Simulation summary

| compound | case | functional | remark | thermodynamically stable charge state across the entire band gap of Si [e] |
|---|---|---|---|---|
| oxygen vacancy near the interface of silicon (001) with Si$_2$N$_2$O | at a depth of 0.5 Å in amorphous Si$_2$N$_2$O from interface 2, 2-fold coordinated by Si | HSE06 | one site in one model; shallow levels aren't counted | 0.00 |
| O vacancy near the interface of HfO$_2$/SiO$_2$ on Si(110) | Hf-coordinated site (CN = 3) in a-HfO$_2$, d = 3.5 Å from interface 2, the first SiO$_2$/HfO$_2$ junction | r2SCAN | one site in one model; shallow levels aren't counted; the defect moves or rebonds away from this site; a lower structure may be missing | 2 |